crystal, system, theory, remark, segregation energy from a substitutional site in bulk NiSi2 (negative if bound) [eV]
W substituting for Ni at the Σ5 (310)[001] symmetric tilt grain boundary in fluorite NiSi₂, "solute on the Ni site 0.9 Å away from the interface plane, boundary area of 0.92 nm² per solute atom", r2SCAN meta-GGA, not checked against measurements, -0.31